Calculated properties

Q: What does r²SCAN give for Na2LaYTe4 [#10]?
A: The mean distance from Na to its 6 nearest neighbours is 3.273 Å.

Q: What does PET-MAD-S 1.6 (machine-learned potential) give for Ca2HfZrSb3P [Pm]?
A: The energy of formation is -1.04 eV per atom.

Q: What does PBEsol give for LaYO3 [P3m1] (1 + 1 superlattice)?
A: The highest zone-centre vibration of the computed cell is 491.1 cm⁻¹.

Task: estimate the PBEsol result for Mg2SnSiN4 [#121] (at 2 GPa).
Answer: static permittivity 9.4

Q: What does HSE06 give for InGa2AlSb2As2 [#8] ([001] axis strained uniaxially by -3%)?
A: The lattice constant a is 14.13 Å, the lattice constant b is 4.308 Å, the lattice constant c is 7.170 Å, the density is 5.217 g/cm³, the mean distance to the nearest neighbour is 2.520 Å and the shortest distance from Al to its first shell of neighbours is 2.458 Å.

Task: estimate the HSE06 result for Ti2TaNbN4 [#139].
Answer: calculated band gap 0.00 eV

Q: What does r²SCAN give for AgCuGa2Te3S [Cm] (+1.5% biaxial strain in the (001) plane)?
A: The lattice constant a is 8.578 Å, the lattice constant b is 8.398 Å, the lattice constant c is 7.277 Å, the density is 5.632 g/cm³, the mean distance to the nearest neighbour is 2.445 Å and the shortest distance from Cu to its first shell of neighbours is 2.276 Å.

Q: What does N12 give for Ga3AlP3As [#160] (remark: doubtful: it includes the strain energy of another functional's geometry)?
A: The energy of formation is -0.41 eV per atom.